compound	system	method	remark	result
a-SiO$_{2}$ with a surface OH coverage of 4.1 per nm²	reaction Ru(tmm)(CO)3 → Ru(tmm)(CO)2* + CO (Ru(tmm)(CO)3 = tricarbonyl(trimethylenemethane)ruthenium) at a full inhibitor layer of phenylphosphonic acid (bound by PhPO3H2 + OH* → PC6H6O3* + H2O; 3.4 per nm²), 1.45 nm² cell	r2SCAN+rVV10	not checked against measurements; from a constrained structure, not a true saddle; one patch of a glass that a learned potential made; the slab has a lower form	TS energy relative to separated reactants 5.71 eV; barrier height measured from the adsorbed state 6.29 eV; transition-state destabilization by the inhibitor (positive if raised), inhibited minus uninhibited surface at their respective best sites 4.67 eV
clean TiN(100)	bis(ethylcyclopentadienyl)ruthenium adsorbed on a full inhibitor layer of (dimethylamino)dimethyl(octyl)silane (bound by SiMe2(nOct)(NMe2) → SiC12H28N* + ½ H2; 1.1 per nm²), less one molecule per cell,, 1.78 nm² cell	transition-state theory on r2SCAN+rVV10	not checked against measurements; its electronic state is in doubt; with estimated vibrations	activation energy of non-dissociative desorption at 250 °C (Arrhenius) 1.17 eV; log10(A$_{des}$ / s⁻¹) for molecular desorption at 250 °C 18.2; 150 °C rate constant for desorption as the intact molecule, as log10(k/s⁻¹) 4.3; 250 °C rate constant for desorption as the intact molecule, as log10(k/s⁻¹) 7.0; 350 °C rate constant for desorption as the intact molecule, as log10(k/s⁻¹) 8.8
Mo(110), with half a layer of O in threefold hollows (2×1)	reaction Hf(NMe2)4 → HfC6H18N3* + C2H6N* (Hf(NMe2)4 = tetrakis(dimethylamido)hafnium) at a full inhibitor layer of (dimethylamino)trimethylsilane (bound by SiMe3(NMe2) → SiC3H9* + C2H6N*; 1.1 per nm²), 1.82 nm² cell	optB88-vdW//r2SCAN+rVV10	not checked against measurements; the inhibitors move aside, over an unknown barrier	reaction energy to the adsorbed products, relative to the separated reactants -1.50 eV
Pt(111) (clean surface)	reaction Hf(MeCp)2Me(OMe) → Hf(MeCp)2(OMe)* + Me* (Hf(MeCp)2Me(OMe) = methoxo(methyl)bis(methylcyclopentadienyl)hafnium), 1.07 nm² cell	rev-vdW-DF2//r2SCAN+rVV10	not checked against measurements; its electronic state is in doubt	ΔE$_{rxn}$ (separated reactants → adsorbed products, surface annealed) -3.37 eV
a-HfO$_{2}$ with a surface OH coverage of 6.7 per nm²	reaction O-H* + ZnEt2 → O-ZnEt* + C2H6 (ZnEt2 = diethylzinc) at a full inhibitor layer of aniline (bound by aniline + OH* → C6H6N* + H2O; 4.2 per nm²), less one molecule per cell,, 1.19 nm² cell	HSE06-D3(BJ)//r2SCAN+rVV10	not checked against measurements; one patch of a glass that a learned potential made	TS energy relative to separated reactants -0.16 eV; barrier height measured from the adsorbed state 0.64 eV; transition-state destabilization by the inhibitor (positive if raised), inhibited minus uninhibited surface at their respective best sites 0.29 eV; reaction energy to the adsorbed products, relative to the separated reactants -1.72 eV; reaction energy from the separated reactants to the separated products -1.72 eV
bare W(110)	reaction Hf(NMe2)4 → C8H23HfN4* + H* (by C-H scission; Hf(NMe2)4 = tetrakis(dimethylamido)hafnium) at a full inhibitor layer of butyltrihydroxysilane (bound by Si(nBu)(OH)3 → SiC4H11O3* + ½ H2; 5.4 per nm²), 1.48 nm² cell, gas at 10 Pa	transition-state theory on rev-vdW-DF2//r2SCAN+rVV10	not checked against measurements; from a constrained structure, not a true saddle; includes a rearrangement of the surface; other bonds change too; the inhibitors move aside, over an unknown barrier; with estimated vibrations	log10 of the first-order rate constant for reaction of the adsorbed species, in s⁻¹, at 250 °C -72.9
a-Al$_{2}$O$_{3}$ with a surface OH coverage of 7.2 per nm²	reaction C8H11O2Si* + H2 → C8H12O2Si + H* at a full inhibitor layer of trimethoxy(phenyl)silane (bound by SiPh(OMe)3 + H* → SiC8H11O2* + CH4O; 1.8 per nm²), 1.11 nm² cell, gas at 10 Pa	transition-state theory on optB88-vdW//r2SCAN+rVV10	r2SCAN+rVV10 missed its lab check on layers' densities and losses; a higher saddle may lie on the way; one patch of a glass that a learned potential made; the slab has a lower form	E$_{a}$(from adsorbed state, 250 °C) in the Arrhenius rate law 2.07 eV; log10 of the first-order rate constant for reaction of the adsorbed species, in s⁻¹, at 250 °C -9.4; log10 of the reaction probability at 250 °C -22.7
fully H-covered 4H-SiC(0001) with one adatom on each top Si site	reaction Si-H* + MoF6 → Si-MoF5* + HF, 0.98 nm² cell	HSE06-D3(BJ)//r2SCAN+rVV10	not checked against measurements; on the hexagonally stacked one of this polytype's two terraces	reaction energy to the adsorbed products, relative to the separated reactants 0.95 eV; reaction energy from the separated reactants to the separated products 1.15 eV; energy required to desorb the gaseous product 0.21 eV
bare Ru(0001)	tetrakis(dimethylamido)hafnium adsorbed on a full inhibitor layer of butyltrihydroxysilane (bound by Si(nBu)(OH)3 → SiC4H11O3* + ½ H2; 5.1 per nm²), less one molecule per cell,, 1.57 nm² cell	r2SCAN+rVV10	not checked against measurements; the reference layer relaxed to a lower form	molecular ΔE$_{ads}$ (negative for binding) -0.63 eV
clean NiAl(110)	reaction MoO2Cl2 → MoOCl2* + O* at a full inhibitor layer of aniline (bound by aniline → C6H6N* + ½ H2; 4.3 per nm²), 0.92 nm² cell	rev-vdW-DF2//r2SCAN+rVV10	not checked against measurements; the inhibitors move aside, over an unknown barrier	reaction energy to the adsorbed products, relative to the separated reactants -0.90 eV
w-CoO(0001) with a bridging OH density of 5.7 × 10¹⁴ cm⁻² (Co native oxide model)	reaction [C4H9O3P]H* + MoCl5 → [C4H9O3P]MoCl4* + HCl at a full inhibitor layer of butylphosphonic acid (bound by BuPO3H2 → PC4H10O3* + H*; 2.8 per nm²), 1.40 nm² cell, gas at 10 Pa	transition-state theory on r2SCAN+rVV10	not checked against measurements; a chelated product may be lower; an unconfirmed saddle; its electronic state is in doubt; the separated products may be too high; with estimated vibrations	log10 of the net turnover frequency in s⁻¹ at 250 °C, neglecting competing reactions 3.9; log10 of the net turnover frequency in s⁻¹ at 400 °C, neglecting competing reactions 4.1; log10 of the net turnover frequency in s⁻¹ at 550 °C, neglecting competing reactions 4.0
clean TiC(100)	reaction HfCp(NMe2)3 → Hf(NMe2)3* + C5H5* (HfCp(NMe2)3 = (cyclopentadienyl)tris(dimethylamido)hafnium), 1.21 nm² cell	r2SCAN+rVV10	a structure isn't fully relaxed; the saddle covers only part of the step	Hf-C interatomic distance at the TS geometry (min. of 5 bonds broken in the reaction) 2.89 angstrom; longest hafnium–carbon distance in the transition state among the 5 such bonds broken in the reaction 4.70 angstrom; lower bound on the imaginary frequency of the transition state 34 1/cm
hydroxylated m-ZrO$_{2}$($\bar{1}$11), bridging OH coverage 4.5 nm⁻²	reaction Zr(NMe2)4 → Zr(NMe2)3* + NMe2* (Zr(NMe2)4 = tetrakis(dimethylamido)zirconium) at a full inhibitor layer of acetylacetone (enol) (bound by Hacac + OH* → C5H7O2* + H2O; 3.0 per nm²), 1.33 nm² cell, gas at 10 Pa	transition-state theory on optB88-vdW//r2SCAN+rVV10	not checked against measurements; from a constrained structure, not a true saddle; with estimated vibrations	log10 of the first-order rate constant for reaction of the adsorbed species, in s⁻¹, at 250 °C -31.8
OH-terminated a-WO$_{3}$ (4.1 OH/nm²) as a model for tungsten native oxide	reaction MoCl5 → MoCl4* + Cl* at a full inhibitor layer of ethanol (bound by EtOH + OH* → C2H5O* + H2O; 3.4 per nm²), less one molecule per cell,, 1.46 nm² cell, gas at 10 Pa	transition-state theory on optB88-vdW//r2SCAN+rVV10	not checked against measurements; a lower path may exist; one patch of a glass that a learned potential made; the top may be a constrained point on the way into the layer; with estimated vibrations	log10 of the first-order rate constant for reaction of the adsorbed species, in s⁻¹, at 400 °C 9.9
bare Cu(100)	reaction Ru(tmm)(CO)3 → Ru(tmm)(CO)2* + CO* (Ru(tmm)(CO)3 = tricarbonyl(trimethylenemethane)ruthenium), 1.01 nm² cell	rev-vdW-DF2//r2SCAN+rVV10	not checked against measurements	ΔE$_{rxn}$ (separated reactants → adsorbed products, surface annealed) -1.47 eV
Si(100)-(2×1), with one H on each dimer atom, carrying the product of Si-H* + Ru(dmpd)2 → Si-Ru(dmpd)* + Hdmpd (with further changes of bonds)	reaction RuH(dmpd)* + H2 → RuH2* + Hdmpd, 1.18 nm² cell, gas at 10 Pa	transition-state theory on HSE06-D3(BJ)//r2SCAN+rVV10	not checked against measurements; other bonds change too; the precursor's own reaction is doubtful	E$_{a}$ for desorption of the gaseous product (Arrhenius, 250 °C) 1.58 eV; decadic logarithm of the rate constant for release of the gaseous product from the surface in s⁻¹ at 250 °C 4.5
distorted bare cubic TaN(100) surface	reaction Ru(acac)3 → C15H20O6Ru* + H* (by C-H scission, on the surface's metal atoms; Ru(acac)3 = tris(acetylacetonato)ruthenium), 1.54 nm² cell	rev-vdW-DF2//r2SCAN+rVV10	not checked against measurements; a structure isn't fully relaxed; its electronic state is in doubt; the ideal slab's distortion is peculiar to this cell	reaction energy to the adsorbed products, relative to the separated reactants -5.59 eV
Si$_{0.5}$Ge$_{0.5}$(100)-(2×1) slab with one H adsorbed on each atom of the surface dimers	Si3H8 adsorbed, 1.22 nm² cell	r2SCAN+rVV10	one random arrangement of the alloy	shortest Si–H distance between the molecule and the surface (Si in the molecule, H in the surface) 2.74 angstrom
a-Ta$_{2}$O$_{5}$ with a surface OH coverage of 4.7 per nm²	MoCl5 adsorbed on a full inhibitor layer of ethanol (bound by EtOH + OH* → C2H5O* + H2O; 4.7 per nm²), less one molecule per cell,, 1.27 nm² cell, gas at 10 Pa	transition-state theory on rev-vdW-DF2//r2SCAN+rVV10	not checked against measurements; it binds more strongly between the inhibitors; one patch of a glass that a learned potential made; rates may be too high at low temperature; the slab has a lower form; with estimated vibrations	lg θ$_{eq}$ for molecular adsorption at 400 °C, with no reactions considered -5.6
amorphous MoO3 with 4.1 OH per nm² (a model of molybdenum's native oxide)	inhibitor layer of bis(dimethylamino)dimethylsilane (bound by SiMe2(NMe2)2 + H* → SiC4H12N* + C2H7N), 1.46 nm² cell, 0.7 molecules per nm²	r2SCAN+rVV10	one patch of a glass that a learned potential made; this layer may not form	mean d(Si-O) of the bonds to the surface 1.72 angstrom; mean q$_{B}$ of the largest adsorbed fragment of each molecule 0.97 e; change in the surface-normal dipole moment per cell compared with the uninhibited surface, positive if its positive end is on the vacuum side 0.51 e Å
amorphous Si3N4 with 4.3 NH2 and 4.3 NH per nm², carrying the product of Ru(PhEt)(Et-chd) → Ru(PhEt)* + Et-chd	H2 adsorbed, 1.16 nm² cell	transition-state theory on ωB97M-V//r2SCAN+rVV10	not checked against measurements; includes a rearrangement of the surface; one patch of a glass that a learned potential made; the precursor's own reaction is doubtful; the reference surface relaxed to a lower form; the slab has a lower form	activation energy of non-dissociative desorption at 250 °C (Arrhenius) 0.12 eV; 150 °C rate constant for desorption as the intact molecule, as log10(k/s⁻¹) 10.9; 250 °C rate constant for desorption as the intact molecule, as log10(k/s⁻¹) 11.2; 350 °C rate constant for desorption as the intact molecule, as log10(k/s⁻¹) 11.4; 450 °C rate constant for desorption as the intact molecule, as log10(k/s⁻¹) 11.5
bare Co(0001)	MoO2Cl2 adsorbed on a full inhibitor layer of butylphosphonic acid (bound by BuPO3H2 → PC4H10O3* + ½ H2; 5.4 per nm²), less one molecule per cell,, 1.47 nm² cell	r2SCAN+rVV10	it binds more strongly between the inhibitors	d(O_mol···H_inh), shortest 2.43 angstrom; height of the precursor's Mo relative to the undisturbed layer's topmost non-H atom 0.7 angstrom; q$_{Bader}$ of the adsorbed molecule -0.29 e